formula	space group	case	functional	result	experiment
D022-GaMn3	#139	ε_[001] = +1%, uniaxial	r2SCAN	magnetic moment 0.5 μB per atom	unstrained GaMn3 (tetragonal D0_22, I4/mmm): saturation moment per atom = 0.25 μB (approximate value)
SnSi8C	#160	-	GFN1-xTB (tight binding)	volume 21 Å³ per atom	-